First-principles data

GGA-PBEsol run on otherwise hydrogen-terminated Si(110) surface, band of the wag of SiH2 bonded to Cl and Si (one mode per cell) at the reacting site before the step SiH2Cl* → SiH* + HCl(g) (at two bonded surface atoms (Si-SiH2Cl and Si-H)), 1.3 nm² cell (remark: not checked against measurements; rough, from few k-points) finished: infrared intensity (per cell, summed over both in-plane directions) = 35 km/mol
r²SCAN+rVV10 run on a-SiO2 surface at a coverage of 4.1 OH/nm², band of the rock of CH3 bonded to C (the 2nd highest in wavenumber of 3 such; 3 modes per cell) at the reacting site before the step O-H* + O-Hf(NEtMe)3* → (O)2Hf(NEtMe)2* + HNEtMe (earlier: Hf(NEtMe)4 binds at O-H and loses NEtMe as HNEtMe), 1.5 nm² cell (remark: not checked against measurements; one small patch, and a learned potential made the glass) finished: infrared intensity (per cell, field normal to the surface) = 37 km/mol